{"formula": "Ag2GaGeS4", "sg": "I-4", "xc": "DFT-r2SCAN", "4d-projected electron count per Ag site in the occupied bands": 9.8, "Ag 4d-band center vs. EF (occupied states) [eV]": -4.17, "4s-projected electron count per Ga site in the occupied bands": 1.0, "Ga 4s-band center vs. EF (occupied states) [eV]": -9.30, "4p-projected electron count per Ga site in the occupied bands": 1.7, "4s-projected electron count per Ge site in the occupied bands": 1.6}
{"formula": "O3SnTi", "sg": "I4/m", "xc": "r2SCAN+rVV10", "2p-projected electron count per O site in the occupied bands": 4.9, "band center ε_2p − E_VBM of occupied O states [eV]": -3.87}
{"formula": "DyRh3Si2", "sg": "P6/mmm", "xc": "DFT-r2SCAN", "5d-projected electron count per Dy site in the occupied bands": 2.0, "Dy 5d-band center vs. EF (occupied states) [eV]": -2.90, "4d-projected electron count per Rh site in the occupied bands": 8.4, "Rh 4d-band center vs. EF (occupied states) [eV]": -3.22, "3p-projected electron count per Si site in the occupied bands": 2.7, "Si 3p-band center vs. EF (occupied states) [eV]": -4.40}
{"formula": "CoCuZnZr2", "sg": "P21/m", "xc": "DFT-r2SCAN", "4d-projected electron count per Zr site in the occupied bands": 3.3, "Zr 4d-band center vs. EF (occupied states) [eV]": -2.04, "3d-projected electron count per Co site in the occupied bands": 7.9, "Co 3d-band center vs. EF (occupied states) [eV]": -1.97, "3d-projected electron count per Cu site in the occupied bands": 9.7, "Cu 3d-band center vs. EF (occupied states) [eV]": -3.52}
{"formula": "Au5Rh", "sg": "Amm2", "xc": "DFT-r2SCAN", "4d-projected electron count per Rh site in the occupied bands": 8.4, "Rh 4d-band center vs. EF (occupied states) [eV]": -1.82, "5d-projected electron count per Au site in the occupied bands": 9.7, "Au 5d-band center vs. EF (occupied states) [eV]": -4.26}
{"formula": "Al2CaZn5", "sg": "Immm", "xc": "DFT-r2SCAN", "3d-projected electron count per Zn site in the occupied bands": 10, "Zn 3d-band center vs. EF (occupied states) [eV]": -7.72, "3p-projected electron count per Al site in the occupied bands": 3.4, "Al 3p-band center vs. EF (occupied states) [eV]": -2.98}
{"formula": "AgBaPuS3", "sg": "Cmcm", "xc": "r2SCAN+rVV10", "4d-projected electron count per Ag site in the occupied bands": 9.7, "band center ε_4d − E_VBM of occupied Ag states [eV]": -4.94, "5p-projected electron count per Ba site in the occupied bands": 6.0, "band center ε_5p − E_VBM of occupied Ba states [eV]": -13.59, "6d-projected electron count per Pu site in the occupied bands": 2.2, "5f-projected electron count per Pu site in the occupied bands": 5.3}
{"formula": "InMg16Sr2", "sg": "R3m", "xc": "DFT-r2SCAN", "5s-projected electron count per In site in the occupied bands": 1.7, "In 5s-band center vs. EF (occupied states) [eV]": -5.40, "5p-projected electron count per In site in the occupied bands": 3.7, "In 5p-band center vs. EF (occupied states) [eV]": -2.16}
{"formula": "W4Mo5Cr", "sg": "P4/mmm", "xc": "DFT-r2SCAN", "5d-projected electron count per W site in the occupied bands": 4.8, "W 5d-band center vs. EF (occupied states) [eV]": -3.13, "4d-projected electron count per Mo site in the occupied bands": 5.2, "Mo 4d-band center vs. EF (occupied states) [eV]": -3.05, "3d-projected electron count per Cr site in the occupied bands": 5.1, "Cr 3d-band center vs. EF (occupied states) [eV]": -2.21}
{"formula": "ScZn4Zr5", "sg": "P4/mmm", "xc": "DFT-r2SCAN", "3d-projected electron count per Sc site in the occupied bands": 1.8, "Sc 3d-band center vs. EF (occupied states) [eV]": -0.92, "4d-projected electron count per Zr site in the occupied bands": 3.4, "Zr 4d-band center vs. EF (occupied states) [eV]": -1.59, "3d-projected electron count per Zn site in the occupied bands": 9.9, "Zn 3d-band center vs. EF (occupied states) [eV]": -7.33}
{"formula": "LaRhBi", "sg": "Pnma", "xc": "DFT-r2SCAN", "6s-projected electron count per Bi site in the occupied bands": 1.6, "Bi 6s-band center vs. EF (occupied states) [eV]": -11.14, "6p-projected electron count per Bi site in the occupied bands": 3.3, "Bi 6p-band center vs. EF (occupied states) [eV]": -2.95}
{"formula": "U(PO4)Cl", "sg": "Cmcm", "xc": "r2SCAN+U", "6d-projected electron count per U site in the occupied bands": 1.4, "band center ε_6d − E_VBM of occupied U states [eV]": -4.85, "5f-projected electron count per U site in the occupied bands": 2.6, "band center ε_5f − E_VBM of occupied U states [eV]": -0.97, "3p-projected electron count per P site in the occupied bands": 1.0, "band center ε_3p − E_VBM of occupied P states [eV]": -6.62}
{"formula": "HfSnO4", "sg": "I41/a", "xc": "DFT-r2SCAN", "2p-projected electron count per O site in the occupied bands": 5.0, "band center ε_2p − E_VBM of occupied O states [eV]": -2.16}
{"formula": "FHIK", "sg": "Cm", "xc": "r2SCAN+rVV10", "3p-projected electron count per K site in the occupied bands": 6.0, "band center ε_3p − E_VBM of occupied K states [eV]": -12.31, "1s-projected electron count per H site in the occupied bands": 0.4, "band center ε_1s − E_VBM of occupied H states [eV]": -7.40, "5p-projected electron count per I site in the occupied bands": 5.6, "band center ε_5p − E_VBM of occupied I states [eV]": -0.61}
{"formula": "AlNb4", "sg": "Fmmm", "xc": "DFT-r2SCAN", "4d-projected electron count per Nb site in the occupied bands": 4.3, "Nb 4d-band center vs. EF (occupied states) [eV]": -1.72, "3p-projected electron count per Al site in the occupied bands": 2.1, "Al 3p-band center vs. EF (occupied states) [eV]": -3.23}
{"formula": "Ba12MgAg5", "sg": "Immm", "xc": "DFT-r2SCAN", "5p-projected electron count per Ba site in the occupied bands": 6.0, "Ba 5p-band center vs. EF (occupied states) [eV]": -14.60, "4d-projected electron count per Ag site in the occupied bands": 9.9, "Ag 4d-band center vs. EF (occupied states) [eV]": -4.90}
{"formula": "GaIn4IrY", "sg": "P4/mmm", "xc": "DFT-r2SCAN", "4d-projected electron count per Y site in the occupied bands": 2.4, "Y 4d-band center vs. EF (occupied states) [eV]": -2.59, "5d-projected electron count per Ir site in the occupied bands": 8.2, "Ir 5d-band center vs. EF (occupied states) [eV]": -2.84, "5s-projected electron count per In site in the occupied bands": 1.1, "In 5s-band center vs. EF (occupied states) [eV]": -6.12}
{"formula": "LaPd6Zn", "sg": "P4/mmm", "xc": "DFT-r2SCAN", "5d-projected electron count per La site in the occupied bands": 2.2, "La 5d-band center vs. EF (occupied states) [eV]": -2.76, "4f-projected electron count per La site in the occupied bands": 0.3, "La 4f-band center vs. EF (occupied states) [eV]": -2.18, "4d-projected electron count per Pd site in the occupied bands": 9.4, "Pd 4d-band center vs. EF (occupied states) [eV]": -2.43}
{"formula": "Ga4Pd2RuY", "sg": "R-3m", "xc": "DFT-r2SCAN", "4s-projected electron count per Ga site in the occupied bands": 1.1, "Ga 4s-band center vs. EF (occupied states) [eV]": -7.17, "4p-projected electron count per Ga site in the occupied bands": 2.1, "Ga 4p-band center vs. EF (occupied states) [eV]": -3.71}
{"formula": "C14H24Cu2O22", "sg": "P-1", "xc": "r2SCAN+rVV10", "2p-projected electron count per O site in the occupied bands": 4.8, "band center ε_2p − E_VBM of occupied O states [eV]": -4.09}
{"formula": "WMo3Se2S6", "sg": "P-6m2", "xc": "r2SCAN+rVV10", "5d-projected electron count per W site in the occupied bands": 4.9, "4d-projected electron count per Mo site in the occupied bands": 5.2, "band center ε_4d − E_VBM of occupied Mo states [eV]": -3.48, "4p-projected electron count per Se site in the occupied bands": 4.2, "band center ε_4p − E_VBM of occupied Se states [eV]": -3.39, "3p-projected electron count per S site in the occupied bands": 4.3}
{"formula": "BaIn6La5", "sg": "P2/m", "xc": "DFT-r2SCAN", "5p-projected electron count per Ba site in the occupied bands": 5.9, "Ba 5p-band center vs. EF (occupied states) [eV]": -13.85, "5d-projected electron count per La site in the occupied bands": 2.2, "La 5d-band center vs. EF (occupied states) [eV]": -1.70, "4f-projected electron count per La site in the occupied bands": 0.1, "La 4f-band center vs. EF (occupied states) [eV]": -0.93}
{"formula": "Al3AuRh2Zr3", "sg": "P-62m", "xc": "DFT-r2SCAN", "4d-projected electron count per Zr site in the occupied bands": 3.0, "Zr 4d-band center vs. EF (occupied states) [eV]": -2.51, "4d-projected electron count per Rh site in the occupied bands": 8.3, "Rh 4d-band center vs. EF (occupied states) [eV]": -3.04, "5d-projected electron count per Au site in the occupied bands": 9.5, "Au 5d-band center vs. EF (occupied states) [eV]": -6.29}
{"formula": "NiYZn4", "sg": "Pmma", "xc": "DFT-r2SCAN", "4d-projected electron count per Y site in the occupied bands": 2.7, "Y 4d-band center vs. EF (occupied states) [eV]": -2.06, "3d-projected electron count per Ni site in the occupied bands": 9.0, "Ni 3d-band center vs. EF (occupied states) [eV]": -1.94, "3d-projected electron count per Zn site in the occupied bands": 10, "Zn 3d-band center vs. EF (occupied states) [eV]": -7.33}
{"formula": "InMgNSc2", "sg": "P4/mmm", "xc": "DFT-r2SCAN", "3d-projected electron count per Sc site in the occupied bands": 1.7, "Sc 3d-band center vs. EF (occupied states) [eV]": -2.35, "5s-projected electron count per In site in the occupied bands": 1.3, "In 5s-band center vs. EF (occupied states) [eV]": -6.05, "5p-projected electron count per In site in the occupied bands": 3.1, "In 5p-band center vs. EF (occupied states) [eV]": -1.86}
{"formula": "ZnMnSnF6", "sg": "P-31c", "xc": "r2SCAN+U", "5p-projected electron count per Sn site in the occupied bands": 0.6, "band center ε_5p − E_VBM of occupied Sn states [eV]": -5.31, "2p-projected electron count per F site in the occupied bands": 5.7, "band center ε_2p − E_VBM of occupied F states [eV]": -4.78}
{"formula": "Ti9In3O2", "sg": "C2", "xc": "DFT-r2SCAN", "2p-projected electron count per O site in the occupied bands": 4.9, "O 2p-band center vs. EF (occupied states) [eV]": -7.36}
{"formula": "Au3Ca2Ge", "sg": "Pmm2", "xc": "DFT-r2SCAN", "5d-projected electron count per Au site in the occupied bands": 9.8, "Au 5d-band center vs. EF (occupied states) [eV]": -4.68, "4s-projected electron count per Ge site in the occupied bands": 1.7, "Ge 4s-band center vs. EF (occupied states) [eV]": -8.60, "4p-projected electron count per Ge site in the occupied bands": 3.5, "Ge 4p-band center vs. EF (occupied states) [eV]": -2.76}
{"formula": "Bi2Ti3Zr", "sg": "C2/m", "xc": "DFT-r2SCAN", "4d-projected electron count per Zr site in the occupied bands": 3.2, "Zr 4d-band center vs. EF (occupied states) [eV]": -1.96, "3d-projected electron count per Ti site in the occupied bands": 2.9, "Ti 3d-band center vs. EF (occupied states) [eV]": -1.27, "6s-projected electron count per Bi site in the occupied bands": 1.7, "Bi 6s-band center vs. EF (occupied states) [eV]": -11.57}
{"formula": "C21H14IN", "sg": "P-1", "xc": "r2SCAN+rVV10", "2p-projected electron count per C site in the occupied bands": 2.8, "band center ε_2p − E_VBM of occupied C states [eV]": -4.81, "1s-projected electron count per H site in the occupied bands": 0.7, "band center ε_1s − E_VBM of occupied H states [eV]": -5.87, "2p-projected electron count per N site in the occupied bands": 3.5, "band center ε_2p − E_VBM of occupied N states [eV]": -3.47}
{"formula": "InPd2Sn", "sg": "Imma", "xc": "DFT-r2SCAN", "4d-projected electron count per Pd site in the occupied bands": 9.4, "Pd 4d-band center vs. EF (occupied states) [eV]": -3.06, "5s-projected electron count per In site in the occupied bands": 1.2, "In 5s-band center vs. EF (occupied states) [eV]": -5.56, "5p-projected electron count per In site in the occupied bands": 1.9, "In 5p-band center vs. EF (occupied states) [eV]": -3.51}
{"formula": "YPdPtAl", "sg": "P-3m1", "xc": "DFT-r2SCAN", "4d-projected electron count per Y site in the occupied bands": 2.0, "Y 4d-band center vs. EF (occupied states) [eV]": -2.74, "4d-projected electron count per Pd site in the occupied bands": 9.3, "Pd 4d-band center vs. EF (occupied states) [eV]": -3.49, "5d-projected electron count per Pt site in the occupied bands": 9.0, "Pt 5d-band center vs. EF (occupied states) [eV]": -3.60}